{"compound": "Ge5 Si1(100)", "space_group": "Imm2", "system": "4.0 Å film, hydrogen-capped", "method": "GGA-PBEsol", "ionization energy [eV]": 4.91}
{"compound": "InTe (indium(II) telluride)", "space_group": "P63/mmc", "system": "2D sheet, 3 layers", "method": "PBE+D3(BJ)", "ionization energy [eV]": 4.88}
{"compound": "Al1 As2 Ga2 Sb1(010)", "space_group": "Cm", "system": "6.3 Å film", "method": "LDA", "ionization energy [eV]": 5.10}
{"compound": "tetragonal YOCl", "space_group": "P4/nmm", "system": "(100) surface, 9.8 Å film", "method": "LDA", "ionization energy [eV]": 6.05}
{"compound": "NbMoReS6", "space_group": "Cm", "system": "sheet, 2 layers", "method": "PBE0", "remark": "doubtful", "ionization energy [eV]": 6.10}
{"compound": "H2 Mg2 O3", "space_group": "P-3m1", "system": "2D sheet, 1 layer", "method": "r²SCAN", "ionization energy [eV]": 4.03}
{"compound": "Al2 As1 Ga2 P3(11-20)", "space_group": "R3m", "system": "9.8 Å film", "method": "LDA", "ionization energy [eV]": 5.52}
{"compound": "Al2PAs", "space_group": "P3m1", "system": "(11-20) surface, 5.9 Å film", "method": "GGA-PBEsol", "ionization energy [eV]": 5.59}
{"compound": "LaCN2Cl", "space_group": "P21/m", "system": "(010) surface, 6.0 Å film", "method": "GGA-PBEsol", "ionization energy [eV]": 5.74}
{"compound": "α-LiGaO2", "space_group": "R-3m", "system": "(11-20) surface, 5.8 Å film", "method": "HSE06@PBE", "ionization energy [eV]": 7.31}
{"compound": "Li1 P1 S3(110)", "space_group": "C2/m", "system": "22.5 Å film", "method": "PBE0@PBE", "ionization energy [eV]": 7.49}
{"compound": "CdS (cadmium(II) sulfide)", "system": "(11-20)-oriented film, about 8 Å thick", "method": "HSE03", "ionization energy [eV]": 6.64}